DFT results

BEEF-vdW on rescaled rev-vdW-DF2 geometries gives substitutional Ge at a lattice site 4.0 Å below the ferromagnetic Co(0001) surface (remark: the same calculation in rev-vdW-DF2 missed its lab check on pure metals) a Ge_Co defect formation energy (μ_Ge from solid Ge, μ_Co from ferromagnetic bulk Co) of -0.15 eV. binary-encounter-Bethe (BEB) theory on Hartree-Fock orbitals with an ωB97M-V threshold gives gaseous tmeda (name: tetramethylethylenediamine) (remark: not checked against measurements) an electron-impact total ionization cross section (TICS) at 10 eV of 0.383 Å², an electron-impact total ionization cross section (TICS) at 12 eV of 0.978 Å², an electron-impact total ionization cross section (TICS) at 15 eV of 2.36 Å², an electron-impact total ionization cross section (TICS) at 20 eV of 6.55 Å², an electron-impact total ionization cross section (TICS) at 30 eV of 13.3 Å² and an electron-impact total ionization cross section (TICS) at 50 eV of 19.1 Å². rev-vdW-DF2 gives the clean m-HfO2(-111) surface with an adsorbed Pt_6 cluster (unreacted with the surface) (remark: the same calculation in r2SCAN+rVV10 missed its lab check; rests on an intact structure that is metastable against reacting with the surface; the flat form isn't level) an energy of the heaped or upright form less the flat-lying form of -0.36 eV. r2SCAN+rVV10 gives pseudomorphic Mo on clean ZrN(100) a misfit strain εm of the film, referenced to its own bcc (100) (tensile positive) of 3.0 %. PBEsol ΔSCF on r2SCAN+rVV10 geometries gives a Mo atom (in ClMoO2; bonded to 2 O and Cl, and to N and Ti of the surface) of the adsorbed product of the step MoO2Cl2 → MoO2Cl* + Cl* on clean TiN(100) slab (areal coverage of 0.86 per square nanometer) (remark: its lab check passed, but had no case like this; its calibration, in a metal, may not carry over; the product may have lower forms; less sure for a transition metal in a compound) a Mo 3d5/2 binding energy (referenced to the Fermi level, calibrated to one measured line) of 228.94 eV. RPBE//rev-vdW-DF2 gives AlB2-type TiB2 (P6/mmm) (remark: not checked against measurements) a ΔHf of -1.0 eV atom⁻¹. Experiment gives it a formation enthalpy of -293.3 kJ/mol. harmonic transition-state theory on rev-vdW-DF2 predicts that the reaction CHC* → CH* + C* on Si-terminated tetragonal MoSi2(112) (remark: this method missed its lab check on barriers; the surface itself rearranges; a much lower path may exist) has a common logarithm of the rate constant of the back reaction in s⁻¹ per site, at 300 °C and unit coverages of 0.4. RPBE//r2SCAN+rVV10 predicts that the reaction Br(g) → Br(surface) on bare Cu(110) following bromine adsorption, 1.4 × 10¹⁴ cm⁻² Br added (0.72 nm² slab cell) (remark: r2SCAN+rVV10 missed its lab check) has a mean differential reaction energy over the range from zero to this coverage of -2.74 eV. HSE06-D3(BJ)//r2SCAN+rVV10 predicts that the reaction Si2H6(g) → Si2H5* + H* (dissociative adsorption) at the two atoms of one dimer (bare Ge and bare Ge) on otherwise hydrogen-covered silicon (001)-(2×1) surface (in-plane supercell area 2.36 nm²) (remark: r2SCAN+rVV10 missed its lab check on barriers) has an activation barrier relative to the adsorbed state of 0.45 eV, a ΔE‡ measured from the infinitely separated reactants of -0.14 eV, a reverse barrier height Eb,rev of 1.91 eV and an overall reaction barrier, maximum energy rise from any state to a subsequent state of 0.45 eV. r2SCAN on r2SCAN+rVV10 geometries gives a C atom (bonded to O and W; one of 5 alike) of intact adsorbed W(CO)6 on clean amorphous InGaZnO4 (areal coverage of 0.86 per square nanometer) (remark: one small patch, and a learned potential made the glass; a bond of the surface opens) a ground-state partial charge on C from Bader analysis of 0.89 e and a CLS_max − CLS_min for C 1s over like atoms (initial state) of 0.47 eV. DD-RSH-CAM predicts that a hafnium dopant on an aluminum site in normal spinel MgAl2O4 has a nearest-neighbor Hf-O distance (charge state +1) of 2.05 Å, an off-center displacement of Hf (charge state +1) of 0.00 Å, a nearest-neighbor Hf-O distance (charge state 0) of 2.07 Å, an off-center displacement of Hf (charge state 0) of 0.01 Å, a nearest-neighbor Hf-O distance (charge state -1) of 2.13 Å and an off-center displacement of Hf (charge state -1) of 0.25 Å. PBEsol predicts that the band of the C-H stretch of CH3 bonded to N (the 3rd highest in wavenumber of 3 such; 3 modes per cell) at the reacting site after the step N-H* + SiMe2(NMe2)2 → N-SiMe(NMe2)2* + CH4 on (0001) surface of β-Si3N4 bearing 6.0 NH2 and 6.0 NH per square nanometer (1.5 nm² per periodic cell) (remark: not checked against measurements; the product may have lower forms) has an absolute IR intensity A per cell (E-field perpendicular to the surface) of 130 km/mol. HSE06-D3(BJ)//r2SCAN+rVV10 gives the reaction GaCl3(g) → GaCl2* + Cl* (dissociative adsorption; GaCl2 goes to the Ga atom and Cl to the As atom) at a threefold atom at the trench's edge and the dimer atom that it bears (bare Ga and bare As) on adsorbate-free GaAs(001)-β2(2×4) (in-plane supercell area 2.55 nm²) (remark: not checked against measurements; one fragment hasn't reached its own site; other bonds change too) an overall reaction energy, from the separated reactants to the product of -0.08 eV. r2SCAN+rVV10 gives one H2 molecule in MgSiO3 glass (lowest-energy site in one cell, centered 2.22 Å from the nearest atom of the pristine glass, shortest contact H–Mg 2.21 Å) (remark: not checked against measurements; a learned potential made the glass) an E_sol (vs. free gas, < 0 if bound) of -0.14 eV and a ZPE correction to the solution energy of 0.13 eV. r2SCAN+rVV10 gives one Ar atom in OH-containing amorphous SiO2 (OH/Si molar ratio 1/6, cell composition Si36O75H6) (most stable site in a single supercell, center 3.38 Å from the nearest unperturbed host atom, shortest guest–host distance d(Ar–O) = 3.40 Å, static) (remark: the glass is a bond-switching model) an ω_harm of the guest (highest mode, fixed host) of 60 cm^-1, a 2nd highest harmonic vibrational wavenumber of the guest in the rigid glass of 50 cm^-1 and a harmonic wavenumber ν̃ of the 3rd highest guest mode in a rigid glass matrix of 20 cm^-1. ωB97M-V//ωB97X-D3(BJ) predicts that the gas-phase dissociation GeMeF3⁻ → GeF3⁻ + CH3 (remark: not checked against measurements) has a fragmentation energy at 0 K of 0.29 eV.